amorphous In-Ga mixed oxide with a molar In-to-Ga ratio of 2:1, O atom (of a hydroxyl; neighbours Ga at 1.95 Å (which has 5 O), Ga at 2.03 Å (6 O), In at 2.32 Å (5 O); H at 0.994 Å; 0.99 Å from the defect) at interstitial H (charge +1; as a hydroxyl; nearest metals Ga at 2.5 Å, Ga at 2.6 Å, Ga at 2.6 Å, In at 2.8 Å and In at 2.9 Å), broadened by 1 eV, energy scale aligned to the experimental peak of ZnO; LAK with a full core hole on r2SCAN geometries (remark: not checked against measurements; a learned potential made the glass); peak cross-section of the O K-edge absorption (1st of 3 peaks): 1.28 Mb; peak cross-section of the O K-edge absorption (2nd of 3 peaks): 1.00 Mb; peak cross-section of the O K-edge absorption (3rd of 3 peaks): 0.99 Mb
amorphous InGaZnO4 of low density (4.75 g/cm³), O atom (neighbours Zn at 1.83 Å (which has 3 O), In at 2.15 Å (6 O), In at 2.20 Å (6 O)), defect-free, quenched sample 8, 1 eV broadening, energy scale calibrated to ZnO's measured peak; r2SCAN with a full core hole (remark: not checked against measurements; a learned potential made the glass); peak cross-section of the O K-edge absorption (1st of 4 peaks): 0.96 Mb; peak cross-section of the O K-edge absorption (2nd of 4 peaks): 0.80 Mb; peak cross-section of the O K-edge absorption (3rd of 4 peaks): 0.53 Mb; peak cross-section of the O K-edge absorption (4th of 4 peaks): 0.49 Mb